Computed values

| Formula | Space group | System | Method | Remark | μ_Rh in the PAW sphere at defect charge state q = 0 [Bohr magnetons] | μ_Rh in the PAW sphere at defect charge state q = -1 [Bohr magnetons] |
|---|---|---|---|---|---|---|
| GaInZnO4 | #160 | rhodium substituting for gallium | DFT-r2SCAN | the spin is unsure | 1.49 | 0.79 |